First-principles data

[r²SCAN+rVV10] Br-for-OH exchanged GaN(10-10) at 4.1 per nm², with one OH on each top Ga and one H on each top N before the exchange, removal of one surface atom as GaBr3(g), surface area of 0.99 nm² per cell (remark: not checked against measurements; an upper bound): removal energy (at the easiest site found, with any ligands taken from the surface) = 6.55 eV
[RPBE//r²SCAN+rVV10] I/Ge(100), coverage 4.7 I nm⁻², adsorbed on the clean p(2×2) buckled-dimer reconstruction, removal of one surface atom as GeI4(g), surface area of 1.28 nm² per cell (remark: not checked against measurements; an upper bound): removal energy (at the easiest site found, with any ligands taken from the surface) = 3.04 eV
[rev-vdW-DF2//r²SCAN+rVV10] InP(110) slab, initially bare, with Br surface coverage of 4.1 atoms per square nanometre, removal of one surface atom as InBr3(g), surface area of 1.47 nm² per cell (remark: not checked against measurements; a rebuilt layer, which a real surface needn't reach; an upper bound): removal energy (at the easiest site found, with any ligands taken from the surface) = 3.23 eV
[RPBE//r²SCAN+rVV10] 4H-SiC(0001):H (1 ML H on the top Si layer) after substitution of 3.1 H nm⁻² by I, removal of one surface atom as SiI(g), surface area of 0.98 nm² per cell (remark: not checked against measurements; an upper bound; on the hexagonally stacked one of this polytype's two terraces): removal energy (at the easiest site found, with any ligands taken from the surface) = 7.86 eV
[HSE06//r²SCAN+rVV10] diamond(100)-(2×1), with one H on each dimer atom, after replacing 11.9 H per nm² by Cl, removal of one surface atom as CCl2(g), 1.01 nm² cell (remark: not checked against measurements; an upper bound): removal energy (at the easiest site found, with any ligands taken from the surface) = 5.48 eV
[r²SCAN+rVV10] Si(100)-(2×1), with one Br on each dimer atom, after replacing 1.7 Br per nm² by F, removal of one surface atom as SiF2(g), 1.18 nm² cell (remark: not checked against measurements; an upper bound): removal energy (at the easiest site found, with any ligands taken from the surface) = 4.92 eV
[RPBE//r²SCAN+rVV10] clean Au(100) surface after uptake of 3.0 H atoms/nm², removal of one surface atom as AuH(g), surface area of 1.34 nm² per cell (remark: not checked against measurements; an upper bound): removal energy (at the easiest site found, with any ligands taken from the surface) = 1.70 eV
[rev-vdW-DF2//r²SCAN+rVV10] clean Ag(111) surface after uptake of 1.2 Br atoms/nm², removal of one surface atom as Ag(g), surface area of 0.86 nm² per cell (remark: not checked against measurements; an upper bound): removal energy (at the easiest site found, with any ligands taken from the surface) = 3.14 eV
[HSE06//r²SCAN+rVV10] 4.9 H atoms nm⁻² on initially bare Si₀.₅Ge₀.₅(100) with p(2×2) buckled dimers, removal of one surface atom as GeH(g), surface area of 1.23 nm² per cell (remark: not checked against measurements; an upper bound; one random arrangement of the alloy): removal energy (at the easiest site found, with any ligands taken from the surface) = 5.86 eV
[r²SCAN+rVV10] SrO-terminated tetragonal SrTiO₃(001), hydroxylated and reconstructed, with bridging OH (two Sr each) and lattice OH, plus 5.0 adsorbed HCl per nm², removal of one surface atom as SrCl2(g), surface area of 1.21 nm² per cell (remark: not checked against measurements; a rebuilt layer, which a real surface needn't reach; an upper bound): removal energy (at the easiest site found, with any ligands taken from the surface) = 4.27 eV